DFT results

* V_O+H near the SiO₂/relaxed Si₀.₂₅Ge₀.₇₅(001) interface, 0.0 Å into the a-SiO₂ from interface 1: TASK (remark: one site in one model; one charge is only metastable; the same calculation in HSE06 missed its lab check) thermodynamic charge transition level ε(0/-1) referenced to the Si₀.₂₅Ge₀.₇₅ valence band maximum -0.11 eV